Within PET-OMAD-S (machine-learned potential), orthorhombic W2TaSi6 (Fmmm, No. 69) is found to have a bulk elastic modulus of 201 GPa.
monoclinic Sc4SnO8 (C2/m, No. 12) was studied in SevenNet-l3i5 (machine-learned potential), where its bulk elastic modulus equals 107 GPa.